According to DFT (r2SCAN), In3Ga2As5 (R3m) has a formation enthalpy of -0.39 eV atom⁻¹.